DFT results

Ca3Ni2 in I4/mmm; DFT-r2SCAN; magnetic moment 0.0 μ_B/atom
Y4ScGaGe2 in Cmcm; DFT-r2SCAN; magnetic moment 0.0 μ_B/atom
ThMn2Al2Si in Cmmm; DFT-r2SCAN (remark: the magnetic order is undecided); magnetic moment 1.0 μ_B/atom
Sc2Zr2OsPt3 in Pn-3m; DFT-r2SCAN; magnetic moment 0.0 μ_B/atom
CaBeB in P-6m2; DFT-PBE; magnetic moment 0.0 μ_B/atom
KAuCd4As2 in R-3m; DFT-PBE; magnetic moment 0.0 μ_B/atom
TiCu5 in F-43m; DFT-r2SCAN; magnetic moment 0.0 μ_B/atom
K2MgSnS4 in P2/m; DFT-r2SCAN; magnetic moment 0.0 μ_B/atom
La4Ac2B2N7 in C2/m; DFT-PBEsol; magnetic moment 0.0 μ_B/atom
Pd2Ga in Pnma; DFT (LDA); magnetic moment 0.0 μ_B/atom
Ba2LaVO6 in Cmc21; DFT-r2SCAN; magnetic moment 0.0 μ_B/atom
Li3Si in P63/mmc; DFT-r2SCAN; magnetic moment 0.0 μ_B/atom
half-Heusler MgCuSb; DFT-r2SCAN; magnetic moment 0.0 μ_B/atom
Cd2(O2)F2 in P21/c; DFT-r2SCAN; magnetic moment 0.0 μ_B/atom
Ca3Sn4Te7 in R3; r2SCAN+rVV10; magnetic moment 0.0 μ_B/atom
Cs14Zr7AsF39 in P3; DFT-r2SCAN; magnetic moment 0.0 μ_B/atom